First-principles data

- Si diffusion hop via the Si³⁺-O-Si⁴⁺ bridge in Si(110)/SiO2 interface model A (across 1, ∠Si-O-Si = 125°) at a strain of -0.1%: DFT-HSE06 defect formation energy relative to the atom in c-Si 3.39 eV, hop reaction energy (EFS − EIS) 0.08 eV, migration barrier 0.112 eV
- B hopping along O-Si⁴⁺-O at a rough Si(001)/SiO2 interface (around 1: Si-O-Si 115° and 132°) at +0.4% strain: PET-MAD (a learned potential) hop reaction energy (EFS − EIS) 1.63 eV, migration barrier 1.91 eV
- atomic oxygen on the Li monolayer supported on Au(111) at a strain of +2%: r2SCAN (our DFT code, four layers) energy of adsorption of oxygen at 1/4 ML surface coverage -3.58 eV, ΔE_ads(O, 1/4 → 1/2 ML) -2.17 eV, differential O chemisorption energy (1/2 → 1 ML) -1.31 eV, Φ(1/4 ML) − Φ(clean) 0.52 eV, out-of-plane O vibration frequency at 1/4 monolayer 321 1/cm
- Mo Σ3(112) GB + C_i (site 1, 2× cell): LDA (CP2K, on a learned potential's structure) area-specific resistance 0.8027 fΩ m²
- S for Ge in plane 1 (site 7, with 3 Ti, 2 Ge and 1 Si as neighbours) at a contact of amorphous Ti0.50(Si,Ge)0.50 on Si0.5Ge0.5, wide sample 3: r2SCAN (VASP, unrelaxed) dopant segregation energy referenced to the bulk -1.69 eV, electron Schottky barrier shift ΔφBn -0.0753 eV
- sample 2 of silicon contacted by amorphous Co0.50Si0.50 with the Si atom at site 4 of plane 2 (adjacent to 1 Co and 4 Si) replaced by S: r2SCAN (VASP, relaxed, force limit: 0.01) dopant segregation energy referenced to the bulk -1.64 eV, electron Schottky barrier shift ΔφBn -0.550 eV, volume increase due to the dopant 5.56 Å³
- Ga for Si in plane 4 (site 4, with 4 Si as neighbours) at a contact of amorphous Ti0.33Si0.67 on Si, sample 1: r2SCAN (VASP, relaxed, k points: 4) dopant segregation energy referenced to the bulk -0.346 eV, electron Schottky barrier shift ΔφBn 0.540 eV, volume increase due to the dopant 0.688 Å³
- Ge hopping along Si²⁺-S(for O)-Si⁴⁺ at a Si(001)/SiO2 interface, model A (across 19: Si-O-Si 144°): r2SCAN (CP2K, on a learned potential's structure, mesh: 2) defect formation energy relative to the atom in c-Si 3.86 eV, hop reaction energy (EFS − EIS) -0.171 eV
- (10-14) grain boundary in ruthenium with carbon atoms filling interstices 1 and 3 and replacing the host atom at the crowded site: PET-MAD (a learned potential) segregation energy per point defect -0.722 eV, boundary energy γ 0.297 J m⁻², excess volume 0.656 Å
- H(H3C)2Si–OSiF3: CCSD(T) (PySCF, jul-cc-pV(D+d)Z) bond energy E(Si–O) 5.799 eV, ΔEr (reaction with F atom) -0.539 eV
- boron dopant at void site 1, surrounded by 2 Ti and 4 Si atoms, in an amorphous Ti0.50Si0.50 contact layer on silicon (wide sample 8): a tunnelling model on HSE06 + spin-orbit coupling log10(contact resistivity in ohm-cm²) -8.60
- AlCl insertion into H3Si-SiH2OH: ωB97M-V (PySCF, def2-TZVPD, basis: jun-cc-pV(Q+d)Z) ΔrE -44.92 kJ mol⁻¹, singlet–triplet splitting of the attacking species 318.81 kJ mol⁻¹
- GeH(NH2) insertion into H3C-SiH3: OrbMol (a learned potential, on PBE0 structures) ΔE‡_ins 132.73 kJ mol⁻¹, singlet–triplet splitting of the attacking species 181.42 kJ mol⁻¹
- the insertion of SiHF into H3Si-Cl: ωB97M-V (PySCF, basis: jun-cc-pV(Q+d)Z) well depth of the reactant complex 22.24 kJ mol⁻¹, ΔE‡_ins 14.09 kJ mol⁻¹, ΔrE -186.40 kJ mol⁻¹
- oxygen adsorbed on Ir(111) with a subsurface Os layer: PET-MAD (a learned potential) energy of adsorption of oxygen at 1/4 ML surface coverage -2.56 eV, ΔE_ads(O, 1/4 → 1/2 ML) -2.06 eV, differential O chemisorption energy (1/2 → 1 ML) -0.505 eV, out-of-plane O vibration frequency at 1/4 monolayer 484 1/cm
- atomic oxygen on the Mg monolayer supported on Pt(111) at a strain of +9.5%: r2SCAN (VASP) energy of adsorption of oxygen at 1/4 ML surface coverage -3.92 eV, ΔE_ads(O, 1/4 → 1/2 ML) -3.71 eV, differential O chemisorption energy (1/2 → 1 ML) -2.33 eV, out-of-plane O vibration frequency at 1/4 monolayer 444 1/cm
- Mo Σ5(310) GB with interstitial O (site 1), interstitial S (site 2) and substitutional C (compressed site): PET-MAD (a learned potential) segregation energy per point defect -1.28 eV, excess volume 1.68 Å
- Ge diffusion step along Si⁰–Si²⁺–O for entry 3 of Si(001)–SiO2 interface model A (Si–Si separation of 2.40 Å, Si–O–Si angle of 126 degrees): r2SCAN (VASP, on a learned potential's structure) hop reaction energy (EFS − EIS) 0.162 eV, migration barrier 0.789 eV
- Ga migration along O-Sc-O (Sc substituting for Si⁴⁺) at the Si(110)/SiO2 interface under -2.5% strain (model C, around site 1, Si-O-Si angles 123° and 144°): PET-MAD (a learned potential) hop reaction energy (EFS − EIS) 0.196 eV, migration barrier 0.361 eV
- Ru (11-24) GB decorated with S on the dilated substitutional site: PET-MAD (a learned potential) segregation energy per point defect -0.21 eV, boundary energy γ 1.59 J m⁻², excess volume 0.850 Å
- sample 2 of silicon contacted by amorphous Ti0.50Si0.50 with the Si atom at site 1 of plane 2 (adjacent to 1 Ti and 4 Si) replaced by In: a tunnelling model on r2SCAN (VASP, relaxed, spin orbit: False) log10(contact resistivity in ohm-cm²) -8.78
- a-Ni0.50Si0.50/Si interface model 3 with P_Si in plane 3 (site 1, 4 Si in the first shell): r2SCAN (VASP, relaxed) dopant segregation energy referenced to the bulk -0.801 eV, electron Schottky barrier shift ΔφBn -0.821 eV, volume increase due to the dopant -1.29 Å³
- S-doped a-Ti0.50Si0.50/Si contact (wide sample 4, dopant on Si site 1 in the film, next to 2 Ti + 4 Si): a tunnelling model on r2SCAN (VASP, unrelaxed) log10(contact resistivity in ohm-cm²) -9.36
- O* on Re(0001): r2SCAN (our DFT code) energy of adsorption of oxygen at 1/4 ML surface coverage -3.86 eV, ΔE_ads(O, 1/4 → 1/2 ML) -3.83 eV, Φ(1/4 ML) − Φ(clean) 0.15 eV, out-of-plane O vibration frequency at 1/4 monolayer 541 1/cm